DFT-HSE06 run on Ga2SbTeSe3 [Cm] (remark: doubtful: the cell and its end members may not have kept one structure) finished: energy of mixing from Ga2SbSe4 and Ga2SbTe4 in the I4/m structure = -2.214 meV/atom